rev-vdW-DF2 predicts that TiHfN₂I₂ in P2/c has an E_f of -1.37 eV/atom.
r2SCAN+U+rVV10 predicts that CoNi₂KO₄ in Cmmm has an E_f of -1.20 eV/atom.
r2SCAN+rVV10 predicts that Ge in C2/m has an E_f of 0.05 eV/atom.
r2SCAN+U gives Ni₈La₁₅SrO₃₂ in P1 an E_f of -3.00 eV/atom.
LDA gives AgPt₃B in P6̄2m an E_f of -0.21 eV/atom.
r2SCAN predicts that RuMg₂H₆ in Fm3̄m has an E_f of -0.40 eV/atom.
PBEsol gives Ti₄AlN₃ MAX phase an E_f of -1.63 eV/atom.
r2SCAN predicts that Mn₇MoAs₂ in P4mm has an E_f of -0.12 eV/atom.
r2SCAN+rVV10 predicts that GaNaSe₂ in I4̄2d has an E_f of -1.00 eV/atom.
r2SCAN gives Ru₃Zr₂Tb in P4/mmm an E_f of -0.62 eV/atom.
r2SCAN+rVV10 predicts that BiCa₂Cs₂Sb in Pmma has an E_f of -0.98 eV/atom.
r2SCAN predicts that Pd2Sn3 in P63/mmc has an E_f of -0.40 eV/atom.